Al₇Ni₄Se₂ (R3̄m, #166) was studied in DFT-r2SCAN, where its mass density equals 4.54 g/cm^3, its ΔE vs. competing phases equals 152 meV per atom, its cohesive energy equals 4.34 eV per atom and its density of states at the Fermi level equals 0.29 per eV per atom.

Within DFT-r2SCAN, Ti8C3N4 (R-3m) is found to have a mass density of 5.07 g/cm^3, a ΔE vs. competing phases of 25 meV per atom, a cohesive energy of 6.80 eV per atom and a density of states at the Fermi level of 0.26 per eV per atom.

Mg3As2 (Ia-3) was studied in r²SCAN+rVV10, where its mass density equals 3.16 g/cm^3, its ΔE vs. competing phases equals -205 meV per atom and its cohesive energy equals 3.09 eV per atom. When it is measured, the density is 3.148 g/cm³ (cubic, 298 K).

Li₂Si₁₅SnY₁₄ (Pmm2, #25) (no spin) was studied in DFT-r2SCAN, where its mass density equals 4.31 g/cm^3, its cohesive energy equals 5.00 eV per atom and its density of states at the Fermi level equals 0.456 per eV per atom.

C₁₀O₂Ta₂Zr₉ (P3̄m1, #164) was studied in DFT-r2SCAN, where its mass density equals 7.71 g/cm^3, its cohesive energy equals 7.75 eV per atom and its density of states at the Fermi level equals 0.209 per eV per atom.

Within DFT-r2SCAN, Ni9Al6Si10 (R-3m) is found to have a mass density of 4.93 g/cm^3, a ΔE vs. competing phases of 11 meV per atom, a cohesive energy of 4.91 eV per atom and a density of states at the Fermi level of 0.18 per eV per atom.

CMgN₃ScTi₂ (R3m, #160) was studied in DFT-r2SCAN, where its mass density equals 4.42 g/cm^3, its ΔE vs. competing phases equals 111 meV per atom, its cohesive energy equals 6.10 eV per atom and its density of states at the Fermi level equals 0.11 per eV per atom.

Ni₃Y (I4̄2d, #122) was studied in DFT-r2SCAN, where its mass density equals 7.81 g/cm^3, its ΔE vs. competing phases equals 69 meV per atom, its cohesive energy equals 4.80 eV per atom and its density of states at the Fermi level equals 0.82 per eV per atom.

Within DFT-r2SCAN, VRu3Ir3 (P63/m) is found to have a mass density of 16.14 g/cm^3, a ΔE vs. competing phases of 34 meV per atom, a cohesive energy of 6.70 eV per atom and a density of states at the Fermi level of 0.50 per eV per atom.

NiZn₃ (Pm3̄m, #221) was studied in DFT-r2SCAN, where its mass density equals 8.42 g/cm^3, its ΔE vs. competing phases equals 43 meV per atom, its cohesive energy equals 2.43 eV per atom and its density of states at the Fermi level equals 0.34 per eV per atom.

GeHf₂Si₃ (Pmmn, #59) was studied in DFT-r2SCAN, where its mass density equals 8.57 g/cm^3, its ΔE vs. competing phases equals 32 meV per atom, its cohesive energy equals 5.64 eV per atom and its density of states at the Fermi level equals 0.20 per eV per atom.

GaS (C2/c) was studied in r²SCAN+rVV10, where its mass density equals 3.65 g/cm^3 and its cohesive energy equals 3.59 eV per atom. Measurements on GaS (P63/mmc) find a density of 3.86 g/cm³ (298 K).

Within r²SCAN+rVV10, N₄TaZr₃ (Pm3̄m, #221) is found to have a mass density of 9.15 g/cm^3, a ΔE vs. competing phases of 118 meV per atom, a cohesive energy of 7.45 eV per atom and a density of states at the Fermi level of 0.35 per eV per atom.

1T'-Te₂W (P2₁/m, #11) was studied in r²SCAN+rVV10, where its mass density equals 9.18 g/cm^3, its ΔE vs. competing phases equals -70 meV per atom, its cohesive energy equals 4.55 eV per atom and its density of states at the Fermi level equals 0.13 per eV per atom. In experiments on Te2W (Pmn21), the density is 9.43 g/cm³.

CoGa₃O₆ (P2₁/m, #11) was studied in r²SCAN+U, where its mass density equals 5.97 g/cm^3 and its ΔE vs. competing phases equals 31 meV per atom.

Within DFT-r2SCAN, AlFe₂Mn (I4/mmm, #139) is found to have a mass density of 6.36 g/cm^3, a ΔE vs. competing phases of 86 meV per atom, a cohesive energy of 4.14 eV per atom and a density of states at the Fermi level of 0.73 per eV per atom.

AsPd₃₈Zn₆ (Amm2, #38) was studied in DFT-r2SCAN, where its mass density equals 11.20 g/cm^3, its ΔE vs. competing phases equals 33 meV per atom, its cohesive energy equals 3.92 eV per atom and its density of states at the Fermi level equals 0.99 per eV per atom.

Within r²SCAN+rVV10, F₂O₄SnTe (P4̄2₁m, #113) is found to have a mass density of 5.88 g/cm^3, a ΔE vs. competing phases of 29 meV per atom and a cohesive energy of 4.06 eV per atom.

Zr13Nb3N16 (P-6m2) was studied in DFT-r2SCAN, where its mass density equals 7.30 g/cm^3, its ΔE vs. competing phases equals 166 meV per atom, its cohesive energy equals 6.98 eV per atom and its density of states at the Fermi level equals 0.31 per eV per atom.

Within r²SCAN+rVV10, Ag₂GeMgS₄ (I4̄, #82) is found to have a mass density of 4.15 g/cm^3, a ΔE vs. competing phases of 18 meV per atom and a cohesive energy of 3.70 eV per atom.

Within r²SCAN+rVV10, CdPSb (C2, #5) is found to have a mass density of 5.58 g/cm^3, a ΔE vs. competing phases of 64 meV per atom and a cohesive energy of 2.60 eV per atom.

Within DFT-r2SCAN, N₄Si₃ (P2/m, #10) is found to have a mass density of 2.98 g/cm^3, a ΔE vs. competing phases of 55 meV per atom and a cohesive energy of 5.96 eV per atom. In experiments on N4Si3 (phase not stated), the density is 3190 kg/m³ (298 K). In experiments on N4Si3 (α, P31c), the cohesive energy is 3993.2 kJ/mol.

Within DFT-r2SCAN, Ba₃Ir₄KO₂₄Sr₄Ta₄ (P4̄3m, #215) is found to have a mass density of 8.62 g/cm^3, a ΔE vs. competing phases of 19 meV per atom, a cohesive energy of 6.17 eV per atom and a density of states at the Fermi level of 0.33 per eV per atom.

SiTa₂ (I4/mcm, #140) was studied in DFT-r2SCAN, where its mass density equals 13.48 g/cm^3, its ΔE vs. competing phases equals -4 meV per atom, its cohesive energy equals 7.47 eV per atom and its density of states at the Fermi level equals 0.47 per eV per atom. As measured, it has a density of 13.54 g/cm³ (tetragonal, X-ray density).